Crystal, Space group, System, Method, Remark, Result
"O-deficient, Zn-doped monoclinic Hf₀.₅Zr₀.₅O₂ (P21/c), 3.12% of cation sites holding Zn and 1.56% of O sites empty for charge neutrality", -, "-2% biaxial strain relative to the polar phase's (001) plane, lowest-energy orientation for this phase, one Zr₁₆Hf₁₅ZnO₆₃ SQS cell", r²SCAN+rVV10, -, ρ 8.040 g cm⁻³; effective polar optical phonon frequency 364 cm⁻¹
amorphous Ta2O5, -, over 5 cells of 105 atoms, r²SCAN+rVV10, a learned potential made the glass, density 7.72 g/cm³
"tetragonal (P42/nmc) Hf₀.₅Zr₀.₅O₂ co-doped with La on 6.25% and Al on 6.25% of the cation sites, with compensating vacancies on 3.12% of the O sites", -, "fully relaxed, single Hf₁₄Zr₁₄La₂Al₂O₆₂ SQS", r²SCAN+rVV10, "the tetragonal cell is distorted, and is tetragonal only on average", ρ 7.847 g cm⁻³; effective polar optical phonon frequency 256 cm⁻¹
wurtzite-structure AlN with an overall cation-site La fraction of 25% and the dopants filling adjacent cation layers along c in turn, -, "σ = 0, Al₃₆La₁₂N₄₈ supercell", r²SCAN+rVV10, -, ρ 4.542 g cm⁻³
NTa, P-6m2, "random distribution of tantalum vacancies, Ta-site fraction 12%, overall site fraction 5.9/100", PBEsol, -, mass density 13.8 g cm⁻³; (V − V_perfect)/V_perfect at equal number of lattice sites (uncertainty ≥ 0.5 pp) -1.9 %
polar orthorhombic HfO₂ with Ce substituting for 6.25% of the cations, -, "(111) film, 0% biaxial strain, one Hf₃₀Ce₂O₆₄ SQS", r²SCAN+rVV10, -, ρ 10.272 g cm⁻³; effective polar optical phonon frequency 302 cm⁻¹
"wz-AlN with Sc on 41.7% of all cation sites, ordered into alternate cation layers along c", -, "σ = 0, Al₂₈Sc₂₀N₄₈ supercell", r²SCAN+rVV10, -, ρ 3.372 g cm⁻³; effective polar phonon frequency perpendicular to c 594 cm⁻¹; effective polar phonon frequency along the c axis 519 cm⁻¹
"t-phase (P42/nmc) ZrO₂ with Si dopants on 12.5% of cation sites filling adjacent cation planes in turn, planes normal to c in the polar phase", -, "σ = 0, Zr₂₈Si₄O₆₄ supercell", r²SCAN+rVV10, "the tetragonal cell is distorted, and is tetragonal only on average", ρ 5.801 g cm⁻³; effective polar optical phonon frequency 268 cm⁻¹
polar orthorhombic (Pca21) ZrO₂ with Sr on 9.38% of the cation sites and compensating vacancies on 4.69% of the O sites, -, "fully relaxed, single Zr₂₉Sr₃O₆₁ SQS", r²SCAN+rVV10, -, ρ 5.776 g cm⁻³; effective polar optical phonon frequency 273 cm⁻¹
tetragonal (P42/nmc) Hf0.5Zr0.5O2 with S on 6.25% of the anion sites, -, "fully relaxed, single Hf₁₆Zr₁₆O₆₀S₄ SQS", r²SCAN+rVV10, "the tetragonal cell is distorted, and is tetragonal only on average", ρ 7.971 g cm⁻³; effective polar optical phonon frequency 232 cm⁻¹
"monoclinic (P21/c) HfO2 with La on 12.5% of the cation sites, Ge on 6.25% of the cation sites and compensating vacancies on 3.12% of the O sites", -, "stress-free, one quasi-random Hf26La4Ge2O62 cell", r²SCAN+rVV10, the monoclinic phase is strongly distorted, ρ 9.323 g cm⁻³; effective polar optical phonon frequency 307 cm⁻¹
Mg-Ti co-doped wurtzite AlN with 4.17% Mg and 4.17% Ti on the cation sites, -, "fully relaxed, single Al₄₄Mg₂Ti₂N₄₈ SQS", r²SCAN+rVV10, -, ρ 3.294 g cm⁻³; effective polar phonon frequency perpendicular to c 666 cm⁻¹; effective polar phonon frequency along the c axis 603 cm⁻¹
Zn-Si co-doped wurtzite Al₀.₇₅Sc₀.₂₅N with 4.17% Zn and 4.17% Si on the cation sites, -, "fully relaxed, single Al₃₂Sc₁₂Si₂Zn₂N₄₈ SQS", r²SCAN+rVV10, -, ρ 3.489 g cm⁻³; effective polar phonon frequency perpendicular to c 618 cm⁻¹; effective polar phonon frequency along the c axis 513 cm⁻¹
ZrO₂ in the tetragonal P42/nmc phase with 3.12% scandium and 3.12% vanadium substitution on the cation sublattice, -, "fully relaxed, single Zr₃₀ScVO₆₄ SQS", r²SCAN+rVV10, -, ρ 5.975 g cm⁻³; effective polar optical phonon frequency 227 cm⁻¹
"titanium-doped tetragonal-phase HfO₂ (P42/nmc), doping level 12.5% of cation sites", -, "0% biaxial strain relative to the polar phase's (001) plane, lowest-energy orientation for this phase, one Hf₂₈Ti₄O₆₄ SQS cell", r²SCAN+rVV10, "the tetragonal cell is distorted, and is tetragonal only on average", ρ 9.837 g cm⁻³; effective polar optical phonon frequency 222 cm⁻¹
"O-deficient, Al-doped monoclinic ZrO₂ (P21/c), 6.25% of cation sites holding Al and 1.56% of O sites empty for charge neutrality", -, "+1% biaxial strain relative to the polar phase's (001) plane, lowest-energy orientation for this phase, one Zr₃₀Al₂O₆₃ SQS cell", r²SCAN+rVV10, -, ρ 5.710 g cm⁻³; effective polar optical phonon frequency 356 cm⁻¹
polar orthorhombic ZrO₂ with Ti substituting for 12.5% of the cations, -, "fully relaxed, single Zr₂₈Ti₄O₆₄ SQS", r²SCAN+rVV10, -, ρ 5.865 g cm⁻³; effective polar optical phonon frequency 279 cm⁻¹
polar orthorhombic (Pca21) HfO₂ with Ca on 3.12% of the cation sites and compensating vacancies on 1.56% of the O sites, -, "fully relaxed, single Hf₃₁CaO₆₃ SQS", r²SCAN+rVV10, -, ρ 10.264 g cm⁻³; effective polar optical phonon frequency 308 cm⁻¹
polar orthorhombic ZrO₂ (space group Pca2₁), -, "(101)-oriented film, -3% biaxial strain", r²SCAN+rVV10, -, ρ 6.243 g cm⁻³; effective polar optical phonon frequency 323 cm⁻¹
t-phase (P42/nmc) HfO₂ with Ta dopants on 12.5% and compensating vacancies on 3.12% of the cation sublattice, -, "fully relaxed, single Hf₂₇Ta₄O₆₄ SQS", r²SCAN+rVV10, "the tetragonal cell is distorted, and is tetragonal only on average", ρ 10.332 g cm⁻³; effective polar optical phonon frequency 217 cm⁻¹
"P42/nmc tetragonal HfO₂, La on 6.25% of cation sites, compensating O vacancies on 1.56% of O sites", -, "-3% biaxial strain relative to the polar phase's (001) plane, lowest-energy orientation for this phase, one Hf₃₀La₂O₆₃ SQS cell", r²SCAN+rVV10, "the tetragonal cell is distorted, and is tetragonal only on average", ρ 10.591 g cm⁻³; effective polar optical phonon frequency 251 cm⁻¹
monoclinic P21/c HfO₂ doped with 18.8% Ge on the cation sites, -, "fully relaxed, single Hf₂₆Ge₆O₆₄ SQS", r²SCAN+rVV10, the monoclinic phase is strongly distorted, ρ 9.403 g cm⁻³; effective polar optical phonon frequency 332 cm⁻¹
Ta, Im-3m, "aluminum atoms randomly occupying tantalum lattice sites, c = 12.0/100 per lattice site", PBEsol, -, mass density 15.6 g cm⁻³; (V − V_perfect)/V_perfect at equal number of lattice sites (uncertainty ≥ 0.5 pp) -1.2 %
MoSi₂, I4/mmm, "randomly located hydrogen interstitial defects (H_i), c = 12.2/100 per lattice site", PBEsol, -, mass density 6.16 g cm⁻³; (V − V_perfect)/V_perfect at equal number of lattice sites (uncertainty ≥ 0.5 pp) 3.2 %